Compound; Symmetry; Functional; Formation energy from the elements [eV/atom]
BaCuTiTe3; Cmcm; r²SCAN; -1.1
SrMnGeO5; Cmce; r²SCAN+U; -2.3
Cr2PoTe2; P-1; r²SCAN; -0.4
Mg2VO3; C2/m; r²SCAN+U; -2.7
CoSbO4; I4_1md; HSE; -1.3
Li2MgO2; I-42d; r²SCAN; -2.2
Sn2IrO6; Pmn21; r²SCAN+rVV10; -1.6
Na7AgPd4Te7Se; Cm; r²SCAN; -0.7
NiSi2O5; P1; r²SCAN+U; -2.6
MgSc2TaS6; C2/m; r²SCAN+rVV10; -1.8
FeNi2Cu; P4/mmm; r²SCAN; 0.0
BeBP3; I41md; r²SCAN; -0.3